Calculated properties

Formula  Symmetry  Case  Theory  Remark  Result
TaPt2S3Se3  P3m1, trigonal  -  r2SCAN+D3(BJ)  -  DOS near E_F (about ±0.4 eV) 0.230 states/eV per atom
Sb6Se2Te7  Cm, monoclinic  neutral Te-on-Se antisite (Te_Se) (6-fold site), 45-atom cell  rVV10  -  computed gap between the highest occupied and lowest unoccupied levels 0.120 eV
BaHfWN4(110) surface  P21/m, monoclinic  7.9 Å film  TPSS  -  computed min. direct gap 1.987 eV
YFe4Sn6  I-42m  (001) surface, 4.7 Å film  DFT-HSE06  -  net magnetic moment μ 1.2 μB per atom
Li2UTe3  C2/m  (010) surface, 6.4 Å film  DFT-HSE06  -  net magnetic moment μ 0.3 μB per atom
Ba2LaRuS3O3  Fmm2  -  DFT-HSE06  -  computed E_gap 0.7 eV
Cs2PtH4(100) surface  P42/mnm, tetragonal  12.2 Å film  DFT-r2SCAN  -  electron affinity 1.0 eV
tetradymite-type Sb2SeTe2  -  substitutional Ag impurity at the Sb site (Ag_Sb), 1 in 14  r2SCAN+D3(BJ)  -  a-axis lattice constant 4.166 angstrom; c-axis length 30.24 angstrom; average nearest-neighbor distance at the 6-coordinate dopant site 2.932 angstrom; ΔV/V (per-atom volumes) -2.517 %
Hf5Ru4In  P4/mmm  (101) surface, 9.4 Å film  DFT-HSE06  doubtful: it includes the strain energy of another functional's geometry  surface energy γ 2.5 J/m^2
ordered InTe0.125S0.25Se0.625  Pm, monoclinic  -  MACE-MPA-0+D3(BJ) (machine-learned potential)  -  bulk modulus K 25 GPa
UNi2In(110) surface  Fm-3m, cubic  6.8 Å film  DFT-PBEsol  -  DOS near E_F (about ±0.2 eV) 1.810 states/eV per atom; spin polarisation of the electronic states near the Fermi level 60.07 %; largest single-site spin moment (m_max) 1.981 μ_B
Zn3SSe2  Cm, monoclinic  substitutional As impurity at the Se site (As_Se) (site 1 of 4), 1 in 12  DFT-r2SCAN  -  substitution energy 2.3 eV
Hf3TaFe4  P4/mmm, tetragonal  -  DFT-PBEsol  -  computed E_gap 0.0 eV
NbCo3C4  Pm-3m, cubic  -  DFT-r2SCAN  -  DOS near E_F (about ±0.4 eV) 0.436 states/eV per atom; G_VRH 151.6 GPa; E_VRH 388.1 GPa; VRH Poisson's ratio 0.280; polycrystalline longitudinal elastic wave velocity v_l 8.212 km/s; polycrystalline transverse sound velocity 4.537 km/s
Mg6MnGa2  -  (10-10) film, about 14 Å thick (on the ordered crystal's own axes), with In for the outermost Ga  DFT-HSE06  -  DOS near E_F (about ±0.2 eV) 0.381 states/eV per atom; spin polarisation of the electronic states near the Fermi level -2.61 %; largest single-site spin moment (m_max) 4.332 μ_B
InTaO4  Pnc2, orthorhombic  -  DFT (LDA)  -  computed largest spacing between adjacent energy levels near the Fermi level 3.335 eV; computed gap between the highest occupied and lowest unoccupied levels 3.335 eV